DFT results

Zn substituting for Ag in Mo7Ag (C2/m) (1 in 4) was studied in HISS, where its density of states within about 0.4 eV of the Fermi level equals 0.432 states/eV per atom. Zn replacing Pd (ZnPd) (site 5 of 5) in MnPd₁₂Au₃ (P4/mmm) (1 of 24 replaced) was studied in GGA-PBEsol, where its density of states within about 0.4 eV of the Fermi level equals 1.076 states/eV per atom, its spin polarisation near the Fermi level equals 4.60 % and its largest spin moment on one atom equals 3.900 μB. Within mTASK, SrMgAlSn₂ (I4̄m2) is found to have a density of states within about 0.4 eV of the Fermi level of 0.271 states/eV per atom. Mn₂CoIn (F4̄3m) was studied in N12 (remark: doubtful), where its density of states within about 0.4 eV of the Fermi level equals 0.763 states/eV per atom, its spin polarisation near the Fermi level equals 38.50 % and its largest spin moment on one atom equals 2.875 μB. Within GGA-PBEsol, WNi₆Ga (P4/mmm) is found to have a density of states within about 0.4 eV of the Fermi level of 0.738 states/eV per atom. NbPt₃S₈ (P3̄m1) was studied in rVV10, where its density of states within about 0.4 eV of the Fermi level equals 0.352 states/eV per atom, its shear modulus (Hill average) equals 22.96 GPa, its Young's modulus (Hill average) equals 59.26 GPa, its elastic constant C11 equals 135.3 GPa, its elastic constant C12 equals 59.36 GPa and its elastic constant C13 equals 26.54 GPa. Within GGA-PBEsol, ScZrP2 (R-3m) is found to have a density of states within about 0.4 eV of the Fermi level of 0.346 states/eV per atom. Within r2SCAN+rVV10, a neutral vacant Co site (VCo) (next to 7 Co, 1 Cu and 4 Ni) in Co₆Ni₃Cu (Amm2) (cell size N_atoms = 30) is found to have a density of states within about 0.4 eV of the Fermi level of 0.767 states/eV per atom, a spin polarisation near the Fermi level of -63.98 %, a net spin moment of the cell of 38.34 μB and a largest spin moment on one atom of 2.027 μB. Within BEEF-vdW, Nb₁₀PtAu (P1̄) is found to have a density of states within about 0.4 eV of the Fermi level of 0.921 states/eV per atom. Pb replacing In (PbIn) in Au₅In (P4/mmm) (1 of 4 replaced) was studied in v2-sregTM, where its density of states within about 0.4 eV of the Fermi level equals 0.329 states/eV per atom. Within vdW-DF2, a neutral vacant Cu site (VCu) (next to 6 Al and 6 Cu) in Pt₂Cu₃Al₂ (R3m) (cell size N_atoms = 28) is found to have a density of states within about 0.4 eV of the Fermi level of 0.428 states/eV per atom. CaPtPdGa2 (I-4m2) was studied in GGA-PBEsol, where its density of states within about 0.4 eV of the Fermi level equals 0.451 states/eV per atom. A neutral vacant Co site (VCo) in ThCr2Si2-type SrCo₂Si₂ (cell size N_atoms = 25) was studied in HSE12s, where its density of states within about 0.4 eV of the Fermi level equals 0.242 states/eV per atom. A neutral Sr vacancy in SrCo2Ga3 (Cmcm) (24-atom cell) was studied in HSE, where its density of states within about 0.4 eV of the Fermi level equals 0.435 states/eV per atom. Within v2-sregTM, TiPd₆Bi (P4/mmm) is found to have a density of states within about 0.4 eV of the Fermi level of 0.525 states/eV per atom. Within vdW-DF2, CrRu₂ (Pnma) is found to have a density of states within about 0.4 eV of the Fermi level of 0.891 states/eV per atom. Within LDA, a neutral vanadium antisite on the W site in V₃W (Fm3̄m) (cell size N_atoms = 32) (remark: doubtful: the average over energy may be far from the value at the Fermi level itself, and can even change the other way) is found to have a density of states within about 0.4 eV of the Fermi level of 1.394 states/eV per atom. Li substituting for Ag in Mg3Ag2Ga9 (Immm) (25% Li) was studied in r2SCAN+SOC, where its density of states within about 0.4 eV of the Fermi level equals 0.258 states/eV per atom. A neutral vanadium antisite on the Hf site in HfTa₄VC₄ (R3̄m) (cell size N_atoms = 40) was studied in r2SCAN+D3(BJ)-ATM+SOC, where its density of states within about 0.4 eV of the Fermi level equals 0.366 states/eV per atom. Within GGA-PBEsol, Cu₂BiO₄ (I4₁/a) is found to have a density of states within about 0.4 eV of the Fermi level of 0.460 states/eV per atom, a spin polarisation near the Fermi level of 7.36 % and a largest spin moment on one atom of 0.088 μB. Within mBEEF, a neutral Ga interstitial (Gaᵢ) in Y₁₀Ga₃Sb₃ (P6̄2m) (cell size N_atoms = 32) is found to have a density of states within about 0.4 eV of the Fermi level of 0.707 states/eV per atom. Se replacing Te (SeTe) in Pd₇GaAs₂Te₂ (I4/mmm) (1 of 4 replaced) was studied in r2SCAN+SOC, where its density of states within about 0.4 eV of the Fermi level equals 0.323 states/eV per atom. A neutral Sc vacancy (site 4 of 4) in Sc9HfAl2 (P4/mmm) (24-atom cell) was studied in vdW-DF-C09, where its density of states within about 0.4 eV of the Fermi level equals 1.317 states/eV per atom. Within GGA-PBEsol, Sr substituting for Ba in Ba2MgZn3Si4 (P-4m2) (1 in 8) is found to have a density of states within about 0.4 eV of the Fermi level of 0.239 states/eV per atom. A neutral In antisite on the Hf site (InHf) (13-fold site) in Hf₆PdIn₂ (P6̄2m) (cell size N_atoms = 27) was studied in vdW-DF3-opt2, where its density of states within about 0.4 eV of the Fermi level equals 0.859 states/eV per atom. Within SG4, Ta replacing Nb (TaNb) in NbAu₂ (P6/mmm) (1 of 9 replaced) is found to have a density of states within about 0.4 eV of the Fermi level of 0.354 states/eV per atom. Within r2SCAN+rVV10, As replacing S (AsS) (next to 1 Mn and 2 Ti) in TiMnS₄ (P2/m) (1 of 24 replaced) is found to have a density of states within about 0.4 eV of the Fermi level of 0.241 states/eV per atom, a spin polarisation near the Fermi level of 29.40 %, a net spin moment of the cell of 17.1 μB and a largest spin moment on one atom of 3.047 μB. Pt replacing Pd (PtPd) (site 3 of 4) in Ca₂ZrPd₉ (P4/mmm) (1 of 18 replaced) was studied in WC, where its density of states within about 0.4 eV of the Fermi level equals 0.657 states/eV per atom. Ge replacing Sb (GeSb) in ZrSbSe (C2/m) (1 of 10 replaced) was studied in GGA-PBEsol, where its density of states within about 0.4 eV of the Fermi level equals 0.234 states/eV per atom. Cu replacing Si (CuSi) in Ba₂Ga₃Si (P6̄m2) (1 of 4 replaced) was studied in GGA-PBEsol, where its density of states within about 0.4 eV of the Fermi level equals 0.632 states/eV per atom. Within optB88-vdW, a neutral vacant Sr site (VSr) (next to 4 Cu and 10 Sn) in Sr₃Cu₂Sn₇ (P2/m) (cell size N_atoms = 24) is found to have a density of states within about 0.4 eV of the Fermi level of 0.435 states/eV per atom. Zr₂Pt₁₂CuAg (I4/mmm) was studied in mBEEF, where its density of states within about 0.4 eV of the Fermi level equals 0.776 states/eV per atom.